First-principles data

amorphous As5Se75S20 was studied in DFT (r2SCAN) (remark: a learned potential made the glass), where its static k value equals 7.87. Ta16.2Nb8.8Ba6.2O68.8 glass was studied in r²SCAN with HSE06's shift (remark: a learned potential made the glass), where its calculated optical band gap (Tauc) equals 4.47 eV and its optical constant n at 633 nm equals 2.047. germanium-tellurium-selenium glass (5 at.% Ge, 52 at.% Te and 43 at.% Se) was studied in r²SCAN+rVV10 (remark: a learned potential made the glass), where its mass density ρm equals 5.141 g cm⁻³, its tensile modulus equals 15.1 GPa, its average atomic coordination equals 2.23, its average distance between bonded atoms equals 2.610 Å and its formation energy per atom equals 0.0649 eV atom⁻¹. phosphorus-selenium-sulfur glass (15 at.% P, 55 at.% Se and 30 at.% S) was studied in r²SCAN+rVV10 (remark: a learned potential made the glass), where its mass density ρm equals 3.256 g cm⁻³, its tensile modulus equals 10.7 GPa, its average atomic coordination equals 2.16, its average distance between bonded atoms equals 2.243 Å and its formation energy per atom equals 0.0300 eV atom⁻¹. gallium-arsenic-selenium glass (17 at.% Ga, 50 at.% As and 33 at.% Se) was studied in r²SCAN+rVV10 (remark: a learned potential made the glass), where its mass density ρm equals 4.765 g cm⁻³, its tensile modulus equals 31.3 GPa, its average atomic coordination equals 3.02, its average distance between bonded atoms equals 2.462 Å and its formation energy per atom equals -0.177 eV atom⁻¹. Si20.5Al17.5O51.5N10.5 glass was studied in DFT (r2SCAN) (remark: a learned potential made the glass), where its static k value equals 6.97. calcium-titanium-molybdenum-tungsten glass (66 at.% Ca, 20 at.% Ti, 8 at.% Mo and 6 at.% W) was studied in DFT (r2SCAN) (remark: a learned potential made the glass), where its mass density ρm equals 2.668 g cm⁻³, its average atomic coordination equals 12.1, its average distance between bonded atoms equals 3.580 Å and its formation energy per atom equals 0.256 eV atom⁻¹. Within r²SCAN+rVV10, Al29Zr6.9Si2.3O61.8 glass (remark: a learned potential made the glass) is found to have a mass density ρm of 3.624 g cm⁻³, a tensile modulus of 149 GPa, a mean coordination of the cations of 4.86, an average distance between bonded atoms of 1.879 Å and a formation energy per atom of -3.29 eV atom⁻¹.